Calculated properties

Ho7Co4InGe12 (P4/m) by r²SCAN → holmium 5d occupation number per atom 2.2, occupied Ho 5d band centre relative to EF -2.87 eV, cobalt 3d occupation number per atom 8.0, occupied Co 3d band centre relative to EF -1.77 eV, indium 5s occupation number per atom 1.0, occupied In 5s band centre relative to EF -6.19 eV
Li11TiP5 (Cm) by r²SCAN → energy separation between the two highest valence bands 0.37 eV
Ca2AgGa4Al3 (P-4m2) by r²SCAN → N(EF) 0.22 per eV per atom
RbMgBrCl2 (P4/mmm) by r²SCAN+rVV10 → rubidium 4p occupation number per atom 6.0, Rb 4p-band center vs. VBM (occupied states) -8.86 eV, bromine 4p occupation number per atom 5.8, Br 4p-band center vs. VBM (occupied states) -1.20 eV, chlorine 3p occupation number per atom 5.8, Cl 3p-band center vs. VBM (occupied states) -1.68 eV
CeNi2Sn2 (I4/mmm) by r²SCAN → average Bader volume per Ce atom 22.4 Å3, average Bader volume per Ni atom 16.2 Å3, average Bader volume per Sn atom 23.6 Å3
C14H13F2N3O2S (P-1) by HSE → calculated smallest valence-to-conduction band separation at the same k-point 2.90 eV, calculated band gap including spin-orbit coupling 2.85 eV
Sm3SbO3 (C2/m) by r²SCAN → shear modulus μ 43.9 GPa, modulus of elasticity in tension 115 GPa, Poisson ratio (ν) 0.31, theoretical density 7.37 g cm⁻³, modulus of hydrostatic compression 99.4 GPa, elastic anisotropy (universal index) 0.11
Hf3Ti2In3 (P6_3/mcm) by r²SCAN → magnetization M 0.00 μB per atom
AgFeGe2O6 (C2/c) by r²SCAN+U → effective mass of electrons 28.00 m₀
Cs2KAmCl6 (Fm-3m) by r²SCAN+rVV10 → magnetic moment at the Am site 5.71 μB
Mg6AgAu (P-6m2) by r²SCAN → hyperbolic bandwidth 0.00 eV, average interband ε₂ between 800 and 2500 nm 41
C5H7Cl3O (P2_1/c) by r²SCAN+rVV10 → mean Bader charge on carbon atoms 0.25 e, mean Bader charge on hydrogen atoms 0.07 e, mean Bader charge on oxygen atoms -1.23 e, mean Bader charge on chlorine atoms -0.18 e